WC (tungsten monocarbide) (P-6m2), Zn diffusion via vacancies, C-substitutional, in a pair with V_C, rich limits at Δμ_i = 0 or zero vacancy formation energy, whichever is reached first, without other compounds; PBEsol on r²SCAN geometries (remark: the same calculation in r2SCAN missed its lab check; diffusion in real samples may be far faster); activation energy for diffusion including vacancy formation in the tungsten-rich limit: 4.51 eV; activation energy for diffusion including vacancy formation in the carbon-rich limit: 5.01 eV